With DFT-r2SCAN, we obtain for N on O's site in HfO2 (Pca21) (on the O site with 3 Hf neighbours at a mean 2.10 Å, net spin 1 μB at charge +4 and 0 μB at charge +3) (remark: it has rearranged away from the named sites; one charge is never the lowest (negative U); from an extrapolated curve; such barriers missed their lab check, and real ones can be far lower) a Marcus barrier height for hole trapping at the defect with charge +3 of 0.21 eV.